DFT results

crystal	case	experiment	method	remark	result
Zn0.875Cd0.125Se/ZnSe0.875Te0.125 on GaAs(001)	-	-	HSE06 with spin–orbit coupling	-	conduction band step from the first layer to the second layer 0.149 eV; valence band step from the second layer to the first layer -0.217 eV; calculated band gap of the first layer 2.139 eV; calculated band gap of the second layer 2.072 eV
tungsten(110)/Hf-terminated strontium hafnate (010) interface	-	-	r2SCAN+rVV10	-	metal–substrate distance 2.15 angstrom
germanium/Al0.875Ga0.125As0.6875P0.3125 heterojunction, (110) orientation, at the in-plane lattice constant of Ge	-	-	HSE06 with spin–orbit coupling	-	valence band step from the second layer to the first layer 1.283 eV; calculated band gap of the first layer 0.716 eV; calculated band gap of the second layer 1.982 eV
Y6WO12(01-12) (R-3)/gallium phosphide (110) (F-43m) heterojunction	-	-	r2SCAN+rVV10 with HSE06 band edges	-	valence band step from the substrate to the film -1.83 eV; conduction band step from the substrate to the film 0.38 eV
Sm on AlGaN2(10-10)	-	-	r2SCAN with HSE06 band edges	this method failed its lab check; 4f levels left out	Schottky barrier to the conduction band 1.55 eV; Schottky barrier to the valence band 2.64 eV
P42/mnm MoO2(101) on Pca21 HfO2(210)	-	-	r2SCAN+rVV10	-	minimum interfacial distance 2.05 angstrom; interfacial dipole energy -0.39 eV
zinc metagermanate (0001) (R-3)/zirconia(001) (P4_2/nmc)	-	-	r2SCAN+rVV10	-	work per unit area to separate the interface into two free surfaces 0.72 J/m²; minimum interfacial distance 1.98 angstrom; interfacial dipole energy -0.02 eV
lanthanum monosulfide–diamond(001) interface	-	-	DFT (r2SCAN)	-	specific interface energy γi 3.97 J/m²
F-43m GaN(111)B on F-43m SiC(111)A, fit 4	-	the interface of GaN with SiC: valence band offset 0.48 eV (in size, (0001) face, type II, capacitance-voltage); the interface of SiC with GaN: conduction band offset 0.62 eV (in size, on 6H-SiC, type-II)	hybrid DFT (HSE06)	not checked against measurements	valence band step from the substrate to the film -1.43 eV; conduction band step from the substrate to the film -0.63 eV
holmium–cadmium sulfide (0001) interface	-	-	DFT (r2SCAN)	-	specific interface energy γi -4.02 J/m²
AlGa3N4(010) (Cm) [wurtzite (11-20)]/cadmium cyanamide (01-12) (R-3m) heterojunction	-	-	r2SCAN+rVV10 with HSE06 band edges	-	valence band step from the substrate to the film 0.47 eV; conduction band step from the substrate to the film 0.60 eV
zinc telluride (110) (F-43m)/gallium antimonide (110) (F-43m) heterojunction	-	the interface of GaSb with ZnTe: conduction band offset 1.25 eV (in size, crystalline ZnTe on GaSb(110), photoemission)	hybrid DFT (HSE06)	this method missed its lab check	conduction band step from the substrate to the film 0.64 eV
Cu3Se2–zinc telluride (001) interface	-	-	DFT (r2SCAN)	-	specific interface energy γi -0.07 J/m²
crystalline Ni3W electrode on amorphous zirconia	-	-	r2SCAN with HSE06 band edges	a learned potential made the glass; doubtful	Schottky barrier to the valence band 3.654 eV
ZrVSi on SiGe(110)	-	-	DFT (r2SCAN)	-	specific interface energy γi 0.89 J/m²
bilayer with tin diselenide on top of molybdenum disulfide	-	-	r2SCAN+rVV10	-	adhesion energy 15.18 meV/Å^2; d_int 3.44 angstrom; interface dipole potential step -0.037 eV
copper(001)/polar orthorhombic hafnia-type hafnium oxide (210) interface	-	-	r2SCAN+rVV10	this method failed a lab check: a work of adhesion's change between two substrates	reversible work per unit area to separate the interface into two free surfaces 1.23 J/m²; adhesion energy Wad (capped at twice the metal's surface energy) 1.23 J/m²; wetting angle θ 113 degrees
zinc oxide/Cd0.1875Zn0.8125O heterojunction, (0001) orientation, at the in-plane lattice constant of Mg0.3125Zn0.6875O	-	-	HSE06 with spin–orbit coupling	this method failed a lab check: barrier for holes	valence band step from the second layer to the first layer -0.098 eV
strontium titanate/SrZr0.25Ge0.75O3 heterojunction, (001) orientation, at the in-plane lattice constant of Sr0.5Pb0.5TiO3	-	-	a dielectric-dependent hybrid with spin–orbit coupling	this method failed a lab check: barrier for electrons	conduction band step from the first layer to the second layer 0.947 eV
barium telluride (100) (Fm-3m)/Ga2AsP(001) (P-4m2) [zincblende (100)] heterojunction	-	-	r2SCAN+rVV10 with HSE06 band edges	-	valence band step from the substrate to the film -0.61 eV; conduction band step from the substrate to the film -0.33 eV
dizirconium silicide (001) (I4/mcm)/silver oxide (100) (Pn-3m)	-	-	r2SCAN+rVV10	-	minimum interfacial distance 2.05 angstrom
lead titanate (110) (Pm-3m)/InGaN2(100) (Pmc2_1) [wurtzite (11-20)] heterojunction	-	-	r2SCAN+rVV10 with HSE06 band edges	-	valence band step from the substrate to the film -0.84 eV; conduction band step from the substrate to the film 0.28 eV
Al in place of Ga or In at the interface of TiN(001) on In0.5Ga0.5As(001)	0.72×10¹⁴ per cm²	-	DFT (r2SCAN)	an idealized interface; this method failed its lab check on Si and Ge	bulk-to-interface segregation energy ΔE_seg (In0.5Ga0.5As bulk reference) -0.12 eV
HfNi2Ga–zinc oxide (0001) interface	-	-	DFT (r2SCAN)	-	specific interface energy γi -1.45 J/m²
single-layer zirconium nitride chloride/cobalt(0001)	-	-	r2SCAN+rVV10 with HSE06 band edges	this method failed a lab check: a barrier's change between two contacts, against spectra	Schottky barrier to the conduction band 0.279 eV; Schottky barrier to the valence band 2.602 eV
B substituting for Si at the C49-TiSi2(131)/Si(111) interface	1.3×10¹⁴/cm²	-	DFT (r2SCAN)	another sort of site lies lower; an idealized interface; this method failed its lab check	E(impurity at interface) − E(impurity in bulk Si) -0.60 eV; dopant energy at the interface minus that in bulk C49-TiSi2 -0.01 eV; energy of the impurity in bulk C49-TiSi2 with respect to bulk silicon -0.59 eV; Schottky barrier height change for electrons relative to the clean interface 0.03 eV
gold(111)/calcium stannate (001) interface	-	-	r2SCAN+rVV10	this method failed a lab check: a work of adhesion's change between two substrates	reversible work per unit area to separate the interface into two free surfaces 1.06 J/m²; adhesion energy Wad (capped at twice the metal's surface energy) 1.06 J/m²; wetting angle θ 98 degrees
LaPb3(110) (Pm-3m)/gallium phosphide (110) (F-43m)	-	-	r2SCAN+rVV10	this method failed a lab check: work of separation	work per unit area to separate the interface into two free surfaces 1.06 J/m²
calcium chromate (110) (I4_1/amd)/strontium hydride bromide (001) (P4/nmm) heterojunction	-	-	r2SCAN+rVV10 with HSE06 band edges	-	valence band step from the substrate to the film -2.00 eV; conduction band step from the substrate to the film -3.21 eV
zinc tin phosphide (110) (I-42d)/copper gallium diselenide (110) (I-42d) heterojunction	-	-	r2SCAN+rVV10 with HSE06 band edges	not checked against measurements	valence band step from the substrate to the film -0.01 eV; conduction band step from the substrate to the film 0.34 eV
platinum(111)/tin dioxide (100) interface	-	-	r2SCAN+rVV10 with HSE06 band edges	-	Schottky barrier to the conduction band 0.49 eV
gallium nitride covered by amorphous Ge0.8Ga0.2O1.9	-	-	dielectric-dependent PBE0	a learned potential made the glass	calculated Eg (insulator) 6.478 eV